DFT results

## surface reaction NbF5_ad → NbF4_ad + F_ad on Si-terminated NbSi2(10-12) in the presence of 9.8 coadsorbed H per nm², cell cross-section 1.53 nm^2
optB88-vdW//rev-vdW-DF2 results
remark: the same calculation in rev-vdW-DF2 missed its lab check on clean surfaces' barriers; it may split as it lands; the layer rearranges into a higher form than its reference, and a lower one may exist
activation barrier from the adsorbed reactant: 0.47 eV

## migration of the F atom deeper into Mo at its (111) surface, 1.9 fluorine atoms nm⁻², surface to subsurface (depth ≤ 2.15 Å), most stable site in each region
RPBE + harmonic transition-state theory on rescaled rev-vdW-DF2 geometries and vibrations results
remark: not checked against measurements
log10 of the rate constant in s⁻¹ (200 °C): -49.3
log10 of the rate constant in s⁻¹ (300 °C): -38.5
log10 of the rate constant in s⁻¹ (400 °C): -30.9

## amorphous oxide with a metal composition of In:Ga:Zn = 2:3:1, O atom (bonded to 2 In and 2 Ga; 3.32 Å from the defect) at interstitial H (charge +1; as a hydroxyl; nearest metals Ga at 2.6 Å, In at 2.7 Å, In at 2.7 Å, Zn at 3.2 Å and Ga at 3.2 Å)
DFT (r2SCAN) results
remark: not checked against measurements; a learned potential made the glass; includes a lasting rearrangement of the glass; without the cell's charged background, about 0.2 eV higher per unit of positive charge; with the core hole its sign may differ
initial-state O 1s binding-energy shift (relative to its element's mean in the defect-free film): 1.14 eV
initial-state O 1s binding-energy shift (relative to the same atom without the defect): 0.38 eV

## β-silicon nitride, Ir_{i}, charge -2, spin 1/2, about C3h symmetry, nucleus: Si with 4 N at 1.73 to 1.75 Å, 3.09 Å from the atom with the most spin, mean of 6 alike
DD-PBE0 on HSE06 geometries results
remark: this charge is never the stable one
net spin on the atom (in its Voronoi cell): 0.001 electrons